formula, case, theory, remark, result
α-cristobalite SiO2(101) with 4.9 Q³ silanols/nm², "F atom (bonded to Si of the surface) of reacted GeF4 (split into F3GeHO (with OH from the slab, with no bond to the surface) and F (on Si)), at a coverage of 0.61/nm²", r2SCAN+rVV10, other products may be lower, F(adsorbate)-Si(surface) bond distance 1.59 Å; height above the topmost non-hydrogen atom of the adsorbate-free surface -0.4 Å
4H-silicon carbide, "fluorine on the carbon site, 4H host, defect with charge 0 and Cs point-group symmetry", RPBE at r2SCAN's lattice, -, bond length r(F–Si) in the defect centre 1.697 Å
Si (silicon), "pair made of a substitutional zinc dopant and fluorine at an interstitial site, q = 0, point group Cs", RPBE at r2SCAN's lattice, -, defect bond length d_F-Si from a single-k-point calculation in the 64-site supercell 1.668 Å